Calculated properties

* gaseous Co(MeCp)2, name: bis(methylcyclopentadienyl)cobalt: G0W0@ωB97X-D3(BJ)//ωB97X-D3(BJ) (remark: not checked against measurements) binding energy of occupied level 25 (counted from the highest, with levels of like energy grouped) 14.6 eV, binding energy of occupied level 26 (counted from the highest, with levels of like energy grouped) 14.8 eV, binding energy of occupied level 27 (counted from the highest, with levels of like energy grouped) 16.6 eV, binding energy of occupied level 28 (counted from the highest, with levels of like energy grouped) 17.5 eV, binding energy of occupied level 29 (counted from the highest, with levels of like energy grouped) 17.8 eV, binding energy of occupied level 30 (counted from the highest, with levels of like energy grouped) 21.1 eV
* gaseous InCl(NEtMe), name: chloro(ethylmethylamido)indium: G0W0@ωB97X-D3(BJ)//ωB97X-D3(BJ) (remark: not checked against measurements) binding energy of occupied level 25 (counted from the highest, with levels of like energy grouped) 24.6 eV, binding energy of occupied level 26 (counted from the highest, with levels of like energy grouped) 28.0 eV, binding energy of occupied level 27 (counted from the highest, with levels of like energy grouped) 28.9 eV